First-principles data

Al2O3(110) surface in #15, 9.3 Å film; HSE06 hybrid DFT; average nearest-neighbor distance: 1.759 Å; film thickness (nucleus to nucleus): 8.303 Å; minimum atomic pair distance r_min: 1.696 Å
CrTi2Te4, (110) film, about 7 Å thick (on the ordered crystal's own axes), with Se for the outermost Te; GGA-PBEsol; average nearest-neighbor distance: 2.554 Å; thickness d from the bottommost to the topmost atom: 6.070 Å; nearest-neighbor distance between a substituted site and the rest of the film: 2.478 Å